Computed values

[r2SCAN+U] VO (Pmmn): average V Bader charge = 1.47 e, average O Bader charge = -1.47 e